Computed values

compound  system  theory  remark  Fermi-referenced Ir 4f7/2 XPS binding energy calibrated to a single measured peak [eV]  Ir 4f7/2 CLS relative to the substrate component [eV]
bare Ir(111) surface  surface Ir atom (bonded to H and 9 Ir, and to C of the adsorbate; 0.2 Å above the adsorbate-free surface's top heavy atom) beside reacted CH2 (split into CH (on Ir) and H (on Ir)), coverage 0.98 × 10¹⁴ cm⁻²  RPBE ΔSCF on r2SCAN+rVV10 geometries  other products may be lower  60.84  0.03